DFT results

At the DFT-PBEsol level, TiVB$_3$ (Cmcm) shows an E$_{form}$ of -1.02 eV atom⁻¹. According to DFT-r2SCAN, Gd$_2$NH (R$\bar{3}$m) has an E$_{form}$ of -1.10 eV atom⁻¹. At the r2SCAN+rVV10 level, KTa$_3$Si$_6$N$_{12}$ (P$\bar{6}$2m) shows an E$_{form}$ of -1.28 eV atom⁻¹. According to DFT-r2SCAN, GdSn$_2$TaV$_8$O$_{28}$ (P2$_1$) has an E$_{form}$ of -2.55 eV atom⁻¹.